Calculated properties

formula & space group & theory & remark & result \\
\hline
AlInScN$_{3}$ & P3m1, #156 & GGA-PBEsol & - & directional harmonic mean hole mass ⟨1/m$_{h}$*⟩⁻¹ 0.522 m0 \\
Eu2Zn7Al & P-4m2 & GGA-PBEsol & doubtful & DOS within ~0.2 eV of E$_{F}$ 1.168 states/eV per atom; spin polarization near E$_{F}$ 55.08 % \\